Computed values

With PET-OMat-S (machine-learned potential), we obtain for C1 N1 Ta2 (P-62m, no. 189) (m/n superlattice, m = 2, n = 2) a volume of 11.9 Å³ per atom.
Calculations on Cd1 O2 Zn1 (P-4m2, no. 115) with WC yield a volume of 13.9 Å³ per atom.
With PET-OMat-S (machine-learned potential), we obtain for Al1 As3 Ga2 (P3m1, no. 156) a volume of 23.7 Å³ per atom.
Calculations on Mo1 S4 W1 (P-6m2, no. 187) with PBE+D3(BJ) yield a volume of 17.4 Å³ per atom.
With GGA-PBEsol, we obtain for inverse perovskite Ti3InC a volume of 14.8 Å³ per atom.
With GGA-PBEsol, we obtain for dihafnium nitride (P42/mnm, no. 136) a volume of 15.1 Å³ per atom.
With GGA-PBEsol, we obtain for Al1 As1 Ga1 Sb1 (R3m, no. 160) a volume of 25.7 Å³ per atom.
Calculations on As1 In4 P1 Sb2 (P222, no. 16) (m/n superlattice, m = 3, n = 3) with GGA-PBE yield a volume of 32.5 Å³ per atom.
With PET-MAD-S 1.6 (machine-learned potential), we obtain for Si4 Ta1 Ti1 Zr2 (Pm, no. 6) (m/n superlattice, m = 2, n = 2) a volume of 16.2 Å³ per atom.
With GGA-PBEsol, we obtain for In1 Nb6 Pt1 (Pm-3, no. 200) (m/n superlattice, m = 1, n = 1) a volume of 17.5 Å³ per atom.
With MACE-MPA-0 (machine-learned potential), we obtain for C2 Hf1 Mo1 N2 Zr2 (Pm, no. 6) (m/n superlattice, m = 2, n = 2) a volume of 12.3 Å³ per atom.
Calculations on SbAsS2I2 (Pmc21) (2 + 2 superlattice) with PET-OMat-S+D3(BJ) (machine-learned potential) yield a volume of 27.9 Å³ per atom.